Calculated properties

| Crystal | Symmetry | Functional | Work function [eV] |
|---|---|---|---|
| Nb4WSi3(1 1 2) surface | I4/mcm, no. 140 | r²SCAN | 3.9 |
| CaPd2Al3(11-20) surface | P6/mmm, no. 191 | r²SCAN | 4.1 |